Relaxed structures from a DFT study of interstitial O near the interface of amorphous HfO2 on amorphous In3GaZn2O8

They can include metastable forms and reference structures, such as a clean host or a free molecule. Learned potentials proposed many of the starting structures, and made any amorphous part.

A periodic cell (Ga20Hf80In60O321Zn40, charge +1, net moment 1 μB), relaxed in HSE06:
521
Lattice="11 11 0 -11 11 0 0 0 26.6804" pbc="T T T"
O 4.335 5.776 0.329
In 1.719 9.241 0.269
O 4.351 16.788 0.329
In 1.717 20.245 0.275
O -5.96 11.041 0.546
O 5.053 11.023 0.528
O -7.52 8.291 0.72
O 3.48 8.285 0.718
Ga 0.829 4.081 0.758
Ga 0.831 15.075 0.754
O -0.494 5.395 0.916
O -0.494 16.393 0.921
In -1.364 1.827 0.958
In -1.356 12.824 0.959
O 0.413 7.781 1.117
Zn -5.943 12.9 1.12
Zn 5.065 12.88 1.108
O 0.407 18.785 1.123
O -3.968 5.312 1.422
Zn -4.098 7.398 1.42
Zn 6.902 7.396 1.425
O -3.97 16.31 1.431
O -3.571 9.673 1.465
O 7.427 9.674 1.472
O -2.143 7.359 1.562
O -2.145 18.357 1.567
In -1.393 9.402 1.792
In -1.393 20.4 1.795
O 0.595 2.594 1.913
O 0.692 10.216 1.896
In -9.107 11.946 1.948
In 1.9 11.944 1.93
O 0.599 13.589 1.913
O 0.694 21.216 1.902
O 1.937 5.067 1.976
In -6.155 9.525 1.966
In 4.849 9.521 1.962
O 1.941 16.069 1.962
In 3.658 6.528 2.109
In 3.657 17.531 2.106
In -2.106 5.277 2.349
Zn -3.791 11.418 2.292
Zn 7.212 11.418 2.302
Ga 0.732 6.464 2.408
O -7.448 13.159 2.442
O 3.556 13.156 2.431
Zn 5.933 15.136 2.433
In -2.105 16.276 2.356
Ga 0.73 17.459 2.404
O -1.772 11.416 2.483
O 9.23 11.415 2.482
O -4.558 13.292 2.518
O 6.443 13.289 2.512
Zn -5.06 15.141 2.457
O -1.832 3.216 2.768
O -5.623 7.632 2.754
O 5.377 7.63 2.76
O -1.828 14.215 2.776
O -7.895 10.412 2.929
O 3.106 10.411 2.918
Zn 3.02 3.824 3.282
O 2.116 7.367 3.268
Zn 3.021 14.822 3.27
O 2.114 18.361 3.268
O 4.602 16.042 3.438
O 4.601 5.043 3.451
O -5.236 10.711 3.55
O 5.76 10.713 3.549
O -0.512 5.979 3.656
In 1.518 9.258 3.691
O -0.513 16.982 3.659
In 1.518 20.252 3.696
Zn -6.793 11.849 3.846
Zn 4.199 11.849 3.843
O -0.757 9.104 3.882
O -0.757 20.105 3.886
In -0.004 3.361 3.996
Zn -3.236 13.443 3.972
Zn 7.762 13.448 3.971
In -0.005 14.354 4.006
O -3.113 5.639 4.235
O -3.113 16.637 4.243
O 0.648 1.289 4.301
O 0.641 12.286 4.31
In -1.078 11.122 4.521
In 9.926 11.126 4.519
In -5.25 6.59 4.654
In 5.753 6.591 4.667
In -1.784 7.396 4.664
In -1.782 18.397 4.671
O 1.84 3.988 4.768
O 1.84 15 4.752
O -3.74 8.107 4.87
O 7.262 8.107 4.877
O -3.009 11.684 4.947
O 7.996 11.689 4.947
In -4.386 9.944 5.326
In 6.613 9.948 5.32
O -7.543 12.322 5.504
O 3.439 12.316 5.498
O -1.211 3.684 5.63
O -1.207 14.684 5.644
O 3.811 6.911 5.673
O -9.172 9.299 5.743
O 1.819 9.305 5.739
O -3.945 14.104 5.682
O 7.054 14.106 5.68
O 3.812 17.911 5.67
Ga -2.924 4.666 5.846
Ga -2.918 15.661 5.853
In 2.589 5.266 6.22
In -9.486 12.125 6.241
In 2.579 16.27 6.212
O -4.697 5.526 6.342
O -6.281 9.713 6.325
O 4.717 9.71 6.318
In 1.501 12.11 6.251
O -4.694 16.522 6.354
O -1.124 7.916 6.546
Ga -7.667 8.471 6.512
Ga 3.325 8.474 6.507
O -0.381 11.021 6.528
O 10.642 11.019 6.52
O -1.112 18.915 6.553
Ga -6.76 11.409 6.911
Ga 4.23 11.406 6.9
Zn -5.504 14.604 6.868
Zn 5.489 14.607 6.858
Zn 0.288 9.163 6.97
In -3.397 12.432 6.95
In 7.601 12.438 6.955
Zn 0.304 20.159 6.977
O -3.59 10.37 7.212
O 7.413 10.372 7.202
O -2.202 5.306 7.447
O -5.454 12.579 7.404
O 5.538 12.579 7.381
O 3.821 4.259 7.493
O 1.006 5.508 7.48
O 3.817 15.268 7.482
O -2.201 16.304 7.457
O 1.005 16.506 7.487
In -0.439 3.968 7.64
In -0.441 14.965 7.666
O 0.838 2.247 7.911
Ga -1.873 7.039 7.934
O -8.282 11.291 7.912
O 2.714 11.28 7.908
O 0.824 13.238 7.915
Ga -1.855 18.033 7.941
O -1.931 2.311 8.063
O -1.945 13.307 8.073
Zn -4.659 6.068 8.157
O 2.798 8.108 8.238
Zn -4.626 17.048 8.176
O 2.806 19.106 8.245
In 10.297 11.574 8.542
In -0.722 11.573 8.565
O 7.535 7.549 8.744
O -3.481 7.556 8.738
O -4.672 15.084 8.809
O 6.314 15.098 8.795
O 0.452 9.762 8.857
O 0.464 20.758 8.868
Zn 1.457 6.725 8.967
Zn 1.465 17.712 8.981
In 7.004 9.633 9.066
In -3.988 9.666 9.095
O -0.614 7.021 9.282
Zn -8.846 12.92 9.323
Zn 2.113 12.92 9.344
O -0.606 18.013 9.297
Zn -5.593 12.322 9.416
Zn 5.39 12.319 9.389
In 4.305 4.472 9.532
In -8.392 9.778 9.521
In 2.585 9.777 9.515
In 4.289 15.462 9.525
O -6.011 10.389 9.587
O 5.011 10.386 9.566
In -3.003 3.378 9.734
O -1.985 10.04 9.741
O 9.012 10.037 9.712
O -3.729 12.246 9.735
O 7.257 12.303 9.7
In -2.991 14.354 9.747
O -0.985 4.249 9.765
O -5.744 6.42 9.823
O 5.279 6.422 9.839
O -0.983 15.234 9.791
O -7.017 13.466 9.896
O 3.96 13.454 9.872
O 2.665 5.668 10.228
Ga -0.519 8.801 10.252
O 2.653 16.644 10.252
Ga -0.51 19.793 10.258
O -0.593 1.183 10.495
O -0.597 12.198 10.515
O 1.292 8.029 10.701
O -8.677 11.45 10.733
O 2.295 11.437 10.732
O 1.317 19.017 10.704
Ga -1.215 5.915 10.771
Ga -1.21 16.903 10.787
In -4.008 7.05 10.975
In 7.012 7.067 11.002
In 3.787 7.178 11.131
In 3.775 18.17 11.127
O 1.648 2.976 11.176
O -3.003 5.259 11.16
O -4.38 9.068 11.166
O 6.644 9.09 11.167
In 8.477 11.57 11.18
O 1.633 13.951 11.185
O -2.998 16.275 11.178
O -1.863 7.66 11.324
In -2.493 11.582 11.255
O -1.837 18.675 11.344
In -0.395 3.041 11.482
O 3.549 9.141 11.514
Ga -5.864 10.123 11.546
Ga 5.139 10.126 11.527
O -7.453 9.131 11.554
In -0.408 14.027 11.575
O -2.475 2.694 11.767
Zn -10.253 11.38 11.799
Zn 0.735 11.385 11.838
O -2.506 13.705 11.766
In -7.461 12.921 11.928
In 3.532 12.909 11.905
O 4.017 4.067 12.128
In 2.019 4.813 12.069
O -0.222 9.691 12.075
O 4.045 15.046 12.101
In 2.032 15.764 12.105
O -0.183 20.687 12.076
O -0.134 5.241 12.154
O -5.614 11.876 12.243
O 5.397 11.885 12.211
O -0.129 16.214 12.164
O -5.592 6.726 12.543
O 5.41 6.745 12.556
In 1.313 8.337 12.766
In 1.333 19.303 12.773
Zn -2.945 4.21 12.898
Zn -2.984 15.203 12.904
O -2.958 10.709 13.036
O 8.102 10.791 13.028
O -0.123 1.578 13.101
O 2.594 6.611 13.149
In -1.905 8.808 13.073
In -1.842 19.826 13.113
O -0.192 12.515 13.155
O 2.615 17.578 13.163
Ga 4.957 5.096 13.282
Ga 5.003 16.057 13.251
O 5.169 9.851 13.642
O -8.432 12.011 13.587
O 2.602 12.007 13.56
O -5.819 9.846 13.681
O -4.632 15.087 13.819
O 6.414 15.07 13.819
O -0.287 18.455 13.827
O -0.32 7.525 13.851
O 1.262 4.012 13.959
Zn -5.136 8.04 13.977
Zn 5.872 8.064 13.975
O 1.232 14.928 13.954
O -3.276 7.742 14.103
O 7.739 7.807 14.117
Hf -4.665 11.41 14.222
Hf 6.284 11.443 14.202
Zn -7.65 10.361 14.343
Zn 3.349 10.368 14.329
Zn 9.444 12.063 14.278
O -1.776 4.565 14.411
Hf -0.045 5.633 14.364
O -1.832 15.61 14.411
Hf -0.038 16.559 14.36
Hf 1.187 2.171 14.63
O 2.215 8.774 14.643
Zn -1.24 11.742 14.693
Hf 1.174 13.021 14.685
O 2.237 19.742 14.666
O 4.3 5.304 15.018
O 4.32 16.27 14.978
O -0.572 21.32 14.984
O -5.808 12.924 15.113
O 5.187 12.938 15.112
Hf 3.13 7.016 15.339
Hf 3.152 17.947 15.289
O -10.441 10.794 15.419
O 0.471 10.965 15.395
O -2.95 11.456 15.406
O 7.966 11.612 15.362
O -0.584 2.355 15.599
Zn -2.727 6.731 15.589
Zn -2.723 17.721 15.556
O -6.111 7.95 15.679
O 4.898 7.973 15.669
O -0.583 13.455 15.65
O 1.468 5.95 15.804
Hf -5.204 14.902 15.788
Hf 5.82 14.907 15.8
O 1.49 16.927 15.813
O -0.999 5.956 16.242
O -5.178 10.749 16.186
O 5.814 10.738 16.156
O -8.586 13.347 16.229
O 2.445 13.362 16.235
O -1.001 16.942 16.246
O -7.935 10.72 16.301
O 3.098 10.719 16.287
Hf -1.704 3.859 16.434
O -4.088 5.492 16.395
O -3.543 13.813 16.41
O 7.49 13.871 16.439
Hf -1.773 14.865 16.432
O -4.042 16.446 16.384
Hf 1.354 9.749 16.676
Hf -9.452 9.515 16.91
Hf -6.669 12.199 16.858
Hf 4.332 12.196 16.855
O 7.66 7.934 17.071
O -3.352 7.955 17.069
Hf -5.19 8.92 17.205
Hf 5.824 8.936 17.195
O 2.484 7.835 17.257
Hf -3.215 11.925 17.334
Hf 7.802 11.953 17.316
O -6.403 14.386 17.339
O 2.563 18.809 17.3
O -0.204 8.296 17.386
O 4.632 14.397 17.35
O -0.156 19.252 17.434
O 0.165 4.088 17.561
Hf 0.663 6.433 17.645
O 0.141 15.115 17.589
Hf 0.599 17.316 17.64
O -1.527 10.697 17.676
O 9.487 10.702 17.672
Hf 2.053 3.308 17.917
Hf 2.04 14.303 17.917
O -1.728 2.099 18.231
O -2.331 4.676 18.195
O -1.755 13.091 18.248
O -2.346 15.675 18.219
O -5.063 12.273 18.328
O 5.957 12.276 18.307
Hf -3.904 17.035 18.349
Hf -3.899 6.021 18.36
O 5.32 7.397 18.429
Hf -1.955 8.822 18.351
Hf -1.946 19.822 18.35
O -5.648 7.397 18.473
O -6.506 9.886 18.54
O 4.507 9.902 18.519
O -3.782 10.036 18.523
O 7.234 10.034 18.507
O 1.288 10.68 18.477
O -9.668 10.607 18.551
O 2.187 5.188 18.701
O -7.631 12.861 18.69
O 3.37 12.873 18.684
O 2.168 16.182 18.702
O 0.916 2.114 19.113
O 0.902 13.144 19.126
Hf -0.507 0.577 19.25
Hf -0.507 11.574 19.236
O -5.02 15.803 19.288
O 6.006 15.789 19.318
Hf -0.929 3.693 19.427
Hf 3.634 8.154 19.392
Hf -0.94 14.682 19.442
O -0.296 5.873 19.495
O -2.631 7.199 19.502
Hf -7.294 8.138 19.499
Hf -5.755 13.998 19.458
Hf 5.252 13.988 19.455
O -0.298 16.89 19.518
O -2.635 18.203 19.505
O 1.517 7.727 19.742
O 1.583 18.75 19.819
O -0.977 9.504 20.003
Hf -5.1 10.705 20.038
Hf 5.909 10.697 20.028
O -0.962 20.501 20.001
Hf -8.488 11.691 20.138
Hf 2.505 11.675 20.1
O 6.843 13.428 20.506
O -4.167 13.455 20.516
Hf 1.545 5.789 20.632
Hf 1.553 16.792 20.648
O -1.162 1.955 20.695
O -2.278 4.506 20.715
O 3.638 6.567 20.653
O 2.725 9.716 20.741
O -6.471 12.044 20.747
O 4.528 12.031 20.725
O -1.158 12.954 20.708
O -2.277 15.51 20.73
O 3.672 17.496 20.662
O -8.254 9.749 20.815
O -5.919 9.022 20.937
O 5.077 9.032 20.9
O 0.5 3.994 21.024
O -10.361 11.206 21.026
O 0.647 11.194 21.006
O 0.499 15.002 21.035
Hf -1.684 6.345 21.141
Hf 0.716 9.08 21.192
O -6.695 14.697 21.151
O 4.331 14.68 21.17
Hf -1.686 17.35 21.152
Hf 0.728 20.092 21.218
O -3.676 10.636 21.384
O 7.337 10.628 21.376
O -8.695 12.945 21.744
O 2.315 12.93 21.719
O 0.121 6.988 21.87
O 0.122 17.987 21.888
Hf -3.5 14.498 22.008
Hf 7.5 14.486 21.99
Hf 0.314 2.159 22.095
O -2.941 7.609 22.1
Hf 0.332 13.157 22.084
O -2.943 18.611 22.108
Hf 4.401 5.504 22.234
Hf 4.409 16.482 22.273
O -4.571 5.209 22.395
O -4.582 16.215 22.388
O 2.266 5.642 22.531
O 2.268 16.643 22.546
Hf 3.914 9.14 22.599
Hf -7.097 9.168 22.649
Hf -2.775 9.524 22.664
Hf 8.222 9.525 22.671
Hf 4.168 13.14 22.662
Hf -6.835 13.167 22.675
O 1.974 8.566 22.82
O -0.761 9.402 22.797
O -0.762 20.403 22.807
O 1.971 19.572 22.856
O -2.122 5.363 23.067
O 4.221 11.033 23.12
O -6.785 11.064 23.148
O -2.138 16.358 23.078
O -2.085 2.619 23.267
O -6.209 7.383 23.285
O 4.809 7.375 23.268
O -4.796 13.369 23.265
O 6.21 13.358 23.252
O -2.096 13.619 23.284
O 4.047 4.062 23.639
O 0.605 0.689 23.732
O 0.605 11.684 23.719
O 4.041 15.034 23.657
O 0.435 3.262 23.823
Hf -3.714 6.585 23.804
Hf 1.361 6.872 23.824
O 0.434 14.256 23.82
Hf -3.728 17.589 23.807
Hf 1.355 17.868 23.836
O -2.372 10.912 24.246
O 8.629 10.916 24.247
O -3.701 8.645 24.262
O 7.289 8.65 24.267
Hf -1.274 4.224 24.554
O 3.214 12.813 24.563
O -7.778 12.853 24.586
Hf -1.276 15.218 24.558
Hf -0.474 10.253 24.689
Hf -3.451 12.704 24.679
Hf 7.551 12.7 24.669
Hf -0.478 21.255 24.7
O 3.759 9.201 24.845
O -0.053 5.918 24.908
O -7.237 9.224 24.864
O 6.145 11.201 24.941
O -0.058 16.914 24.917
O -5.233 5.811 24.997
O 5.766 5.811 25.008
O 2.821 6.311 25.04
O -4.852 11.199 24.954
O 2.819 17.311 25.053
O 0.603 8.512 25.24
Hf 1.173 1.911 25.271
Hf -6.862 11.143 25.292
Hf 4.136 11.115 25.269
Hf 1.178 12.905 25.26
O 0.595 19.511 25.252
O -2.964 3.513 25.466
O -2.564 6.239 25.476
O -2.959 14.512 25.485
O -2.573 17.25 25.48
Hf 3.85 4.339 25.609
Hf -6.497 7.402 25.594
Hf 4.499 7.396 25.598
Hf 3.85 15.347 25.622
Hf -3.686 9.896 26.073
Hf 7.302 9.901 26.081
O -0.149 0.579 26.2
O -0.408 3.128 26.209
O -1.687 9.154 26.214
O -0.141 11.576 26.191
O -0.402 14.125 26.209
O -1.696 20.158 26.22
O 2.159 3.526 26.286
Zn -4.235 4.687 26.302
O 2.166 14.512 26.284
Zn -4.239 15.686 26.311
Hf -0.96 7.116 26.364
O -5.731 14.193 26.407
O 5.267 14.202 26.421
Hf -0.969 18.116 26.369
O -4.943 8.311 26.549
O -8.622 11.303 26.514
O 2.386 11.291 26.51
O 6.052 8.309 26.557
O -3.031 11.966 26.628
O 7.959 11.971 26.624
